Simulation summary

At the RPBE on r2SCAN geometries level, slip on (001) with slip vector [100] in CoSi₂ [Fm-3m] (between atomic planes 1.29 Å apart, under 3% compressive strain along the plane's normal, counting the work against that constant stress) (remark: not checked against measurements) shows an unstable stacking fault energy γ_usf with relaxation only normal to the slip plane of 2056 mJ/m².

According to LDA on r2SCAN geometries, slip by 1/3[1-100] on (0001) in SiC [P63mc] (in the glide set) (remark: not checked against measurements) has an unstable stacking fault energy γ_usf with relaxation only normal to the slip plane of 3083 mJ/m² and a generalized stacking fault energy (GSFE) at the end of the slip path, relaxed only normal to the fault plane of -39.6 mJ/m².

According to r²SCAN, slip by 1/2[110] on the (001) plane in PtAl₂ [Fm-3m] (between atomic planes 1.48 Å apart) (remark: not checked against measurements) has an unstable stacking fault energy γ_usf with relaxation only normal to the slip plane of 2076 mJ/m², a fraction of the full slip at which the generalized stacking fault energy peaks, relaxed only along the normal of 0.5 and a maximum restoring stress, relaxation along the plane normal only of 14.49 GPa.

At the LDA on r2SCAN geometries level, slip by 1/3[2-1-10] on (0001) in AlN [P63mc] (in the shuffle set) (remark: not checked against measurements) shows an unstable stacking-fault energy, also relaxed sideways of 2572 mJ/m².

At the LDA on r2SCAN geometries level, slip by 1/2[1-10] on (111) in ZnSe [F-43m] (in the shuffle set, with 10×10²⁰ free electrons per cm³) (remark: not checked against measurements) shows an unstable stacking fault energy γ_usf with relaxation only normal to the slip plane of 694 mJ/m².

At the RPBE on r2SCAN geometries level, slip on (110) with slip vector [001] in IrAl [Pm-3m] (under 3% tensile strain along the plane's normal, counting the work against that constant stress) (remark: not checked against measurements) shows an unstable stacking-fault energy, also relaxed sideways of 363 mJ/m².

According to HSE06 on r2SCAN geometries, slip by 1/2[110] on the (001) plane in GaP [F-43m] (between atomic planes 1.36 Å apart) (remark: not checked against measurements) has an unstable stacking fault energy γ_usf with relaxation only normal to the slip plane of 2847 mJ/m².

At the HSE06 on r2SCAN geometries level, slip by 1/2[1-10] on the (110) plane in AlSb [F-43m] (remark: not checked against measurements) shows an unstable stacking fault energy γ_usf with relaxation only normal to the slip plane of 1327 mJ/m².

According to RPBE on r2SCAN geometries, slip by 1/6[11-2] on (111) in Pd [Fm-3m] (under 3% tensile strain along the plane's normal, counting the work against that constant stress) (remark: not checked against measurements) has an unstable stacking fault energy γ_usf with relaxation only normal to the slip plane of 136 mJ/m² and a generalized stacking fault energy (GSFE) at the end of the slip path, relaxed only normal to the fault plane of 94.5 mJ/m².

At the PBEsol on r2SCAN geometries level, slip by 1/3[11-20] on the (0001) plane in WC [P-6m2] (remark: not checked against measurements) shows an unstable stacking fault energy γ_usf with relaxation only normal to the slip plane of 4588 mJ/m².

At the RPBE on r2SCAN geometries level, slip by 1/2[11-1] on (112) in CuZn [Pm-3m] (remark: not checked against measurements) shows an unstable stacking fault energy γ_usf with relaxation only normal to the slip plane of 366 mJ/m² and a generalized stacking fault energy (GSFE) at the end of the slip path, relaxed only normal to the fault plane of 111 mJ/m².

At the r²SCAN level, slip by 1/6[11-2] on the (111) plane in GaAs [F-43m] (in the glide set, with 10×10²⁰ free electrons per cm³) (remark: not checked against measurements) shows an unstable stacking fault energy γ_usf with relaxation only normal to the slip plane of 1300 mJ/m², a fraction of the full slip at which the generalized stacking fault energy peaks, relaxed only along the normal of 0.5, a maximum restoring stress, relaxation along the plane normal only of 18.29 GPa and a generalized stacking fault energy (GSFE) at the end of the slip path, relaxed only normal to the fault plane of 46.4 mJ/m².